We ran DFT-r2SCAN on SrAlSi (P-6m2) and found that its crystal density is 3.17 g/cm3, its formation energy ΔEcp relative to the most competing phases is -36 meV atom⁻¹, its atomization energy per atom is 3.82 eV per atom and its density of states at the Fermi energy is 0.39 per eV per atom. When Re8RuAl2Si3 (P4/mmm) is calculated with DFT-r2SCAN, the crystal density is 15.12 g/cm3, the formation energy ΔEcp relative to the most competing phases is 22 meV atom⁻¹, the atomization energy per atom is 6.59 eV per atom and the density of states at the Fermi energy is 0.34 per eV per atom. When RaAu (Cmcm) is calculated with DFT-PBEsol, the crystal density is 10.26 g/cm3 and the density of states at the Fermi energy is 0.60 per eV per atom. We ran DFT-r2SCAN on NaLiCdO2 (P3m1) and found that its crystal density is 4.69 g/cm3, its formation energy ΔEcp relative to the most competing phases is 20 meV atom⁻¹ and its atomization energy per atom is 3.38 eV per atom.